Computed values

* BaF2 (P-62m): DFT-LDA (remark: doubtful: it includes the strain energy of another functional's geometry) relative energy (fluorite-type polymorph taken as zero) 21.60 meV/atom
* CaF₂ (P4₂/mnm): PBEsol+D3 relative energy (fluorite-type polymorph taken as zero) 114.8 meV/atom